According to r2SCAN meta-GGA, a (311)-oriented surface of purple plague (gold dialuminide) [Fm-3m, cubic] (12.7 Å film) has a surface energy γ of 1.6 J m⁻².
According to DFT (PBEsol), CsRb4F5 [C2/m, monoclinic] has an electron band mass of 0.45 m0.
According to DFT (PBEsol), BaIn4Sb2 [C2/m] has an elastic Debye temperature θD of 151.6 K.
According to DFT (PBEsol), the (110) Fe4PtPd2Ni3 surface [P4mm, tetragonal] (7.4 Å film) has a surface energy γ of 2.3 J m⁻².
According to r²SCAN-L, an In substitutional on Al in ReAl12 [Im-3, cubic] (2.08% In) has a mean density of states in a window of roughly ±0.4 eV centred on EF of 0.266 states/eV per atom.
According to HSE06 hybrid DFT, the (100) IrPd3 surface [I4/mmm, tetragonal] (5.8 Å film) has a calculated bandgap of 0.0 eV.
According to r2SCAN meta-GGA, BeHg3S4 [P-43m, cubic] has an average volume per atom of 22 A^3/atom.
According to DFT (PBEsol), a Si substitutional on Ga (5-fold site) in KGa3 [F222, orthorhombic] (1 in 18) has a substitution energy of 0.6 eV.
At the DFT (PBEsol) level, the (100) surface of Fe2Co5Ge [Pbam] (9.7 Å film) shows a mean density of states in a window of roughly ±0.2 eV centred on EF of 0.943 states/eV per atom, a degree of spin polarisation around EF of -36.87 % and a largest on-site spin moment of 2.928 μ_B.
At the r²SCAN+SOC level, In7As5Sb2 [I-4m2] shows a calculated E_LUMO − E_HOMO of 0.000 eV.
According to r²SCAN+D3(BJ), a neutral As-on-Sb antisite defect in In3As2Sb [P63mc, hexagonal] (36-atom cell) has a calculated E_LUMO − E_HOMO of 0.000 eV.
At the GW (G0W0@r²SCAN) level, a neutral Ge-on-Hf antisite (site 2 of 2) in Hf2TiGeO8 [P2] (36-atom cell) shows a calculated largest Eg near the Fermi energy of 5.174 eV and a calculated E_LUMO − E_HOMO of 5.174 eV.
According to DFT (PBEsol), La3CoAl3Sn2 [P-62m, hexagonal] has a C33 of 131.6 GPa, a C44 of 69.46 GPa, a Poisson's ratio from the Hill-averaged bulk and shear moduli of 0.245, a polycrystalline longitudinal sound velocity of 4.580 km/s, a S-wave velocity of the polycrystalline material of 2.660 km/s and an elastic Debye temperature θD of 307.0 K.
According to rVV10, In substituting for Sn in CdSnS2 [P4/mmm] (1 in 8) has a substitution energy of 0.0 eV.
According to HSE06 hybrid DFT, a neutral Ge interstitial in Ge7SSe5Te [Cm] (42-atom cell, from the pure elements) (remark: doubtful: it includes the strain energy of another functional's geometry) has a formation energy E_f of 2.6 eV.
According to r2SCAN meta-GGA, a Si substitutional on Ga (next to 4 N) in Ga3N2As [P63mc, hexagonal] (1 in 24) (remark: doubtful) has a substitution energy of 0.5 eV.
At the DFT (PBEsol) level, PuRuB4 [Cmmm] (remark: not the ground state) shows a cell length a of 7.317 angstrom, a b lattice parameter of 9.370 angstrom and a c lattice constant of 3.471 angstrom.
At the r2SCAN meta-GGA level, BaAg2VSe2S2 [C2, monoclinic] shows a total magnetic moment per atom of 0.1 μB/atom.
According to SevenNet-0 (machine-learned potential), Pt substituting for Ni (4-fold site) in AuNi5Te8 [I-4m2] (1 in 10) has a substitution energy of -0.4 eV.
According to r²SCAN+SOC, the (010) WMoIrAg surface [Pmm2, orthorhombic] (20.2 Å film) has a mean density of states in a window of roughly ±0.2 eV centred on EF of 0.739 states/eV per atom.
According to r2SCAN meta-GGA, CuNiCo6Al4 [I4/mmm] (remark: doubtful: the cell and its end members may not have kept one structure) has an energy relative to the composition-weighted average of CuCo3Al2 and NiCo3Al2 in their P4/mmm forms of 2.377 meV/atom.
According to r²SCAN+rVV10, a Nb substitutional on Hf (5-fold site) in Hf3S4Te2 [C2/m, monoclinic] (1 in 9) (remark: doubtful: it includes the strain energy of another functional's geometry) has a substitution energy of 2.5 eV.
According to DFT (PBEsol), Ti3TaCu2 [P4/mmm] has a compression modulus of 145 GPa.
At the v2-sregTM level, HgBi2 [P-3m1, trigonal] shows a mean density of states in a window of roughly ±0.2 eV centred on EF of 0.298 states/eV per atom.
At the r²SCAN+rVV10 level, a two-dimensional crystal of CrMnSe4 [P2/m, monoclinic] (2 layers) shows an energy of cleavage of 0.5 J m⁻².
At the DFT (PBEsol) level, the (101) surface of AuAg2S2 [I4/mmm] (3.6 Å film) shows a mean density of states in a window of roughly ±0.2 eV centred on EF of 0.290 states/eV per atom.
According to r2SCAN meta-GGA, the (100) RbMgBi surface [P4/nmm, tetragonal] (7.4 Å film) has a surface energy γ of 0.4 J m⁻².
At the BEEF-vdW level, the (10-10) Mg3La3PdIn2 surface [P-62m, hexagonal] (13.2 Å film) shows a work function of 3.2 eV.
According to r2SCAN meta-GGA, LiMgLa2Rh2Si4 [C222, orthorhombic] has a S-wave velocity of the polycrystalline material of 3.120 km/s and an elastic Debye temperature θD of 391.9 K.
According to SOGGA, the (001) surface of Rh2Ni3 [Immm] (19.2 Å film) has a mean density of states in a window of roughly ±0.2 eV centred on EF of 1.769 states/eV per atom, a degree of spin polarisation around EF of -29.88 % and a largest on-site spin moment of 0.765 μ_B.
According to DFT (PBEsol), Al3InS4 [Pm, monoclinic] has a hole effective mass mh* harmonically averaged over directions of 0.616 m0, a VRH shear modulus G of 20.41 GPa, an isotropic Young's modulus in the Voigt–Reuss–Hill (VRH) scheme of 48.90 GPa, a highest Γ-point phonon frequency of the simulation cell of 468.9 cm-1, a Poisson's ratio from the Hill-averaged bulk and shear moduli of 0.198 and a polycrystalline longitudinal sound velocity of 4.115 km/s.
According to r²SCAN+D3(BJ), a two-dimensional crystal of 1T-hafnium(IV) selenide [P-3m1, trigonal] (2 layers) has an E_vac − E_CBM of 5.0 eV.